Calculated properties

* MgCuAl [Cmcm]: r²SCAN optical absorption per unit volume of a small spherical particle in water between 400 and 700 nm 10 μm²/μm³, optical absorption per unit volume of a small spherical particle in water between 700 and 1350 nm 4.0 μm²/μm³